Simulation summary

transition-state theory on optB88-vdW//r2SCAN+rVV10 predicts that the reaction O-H* + Ru(EtCp)2 → O-Ru(EtCp)* + EtCpH (Ru(EtCp)2 = bis(ethylcyclopentadienyl)ruthenium) at a full inhibitor layer of (dimethylamino)trimethylsilane (bound by SiMe3(NMe2) + H* → SiC3H9* + C2H7N; 0.7 per nm²) on methylated amorphous SiO₂ with 2.8 Si-CH₃/nm² and 1.4 OH/nm² (model of SiOCH) (in-plane cell area 1.45 nm², pressure of the gas 10 Pa) (remark: not checked against measurements; one patch of a glass that a learned potential made; the slab may have a lower form; with estimated vibrations) has a log10 of the site-normalised net rate (s⁻¹) at 150 °C, parallel reactions not considered of -20.3, a log10 of the site-normalised net rate (s⁻¹) at 250 °C, parallel reactions not considered of -15.6 and a log10 of the site-normalised net rate (s⁻¹) at 350 °C, parallel reactions not considered of -12.5.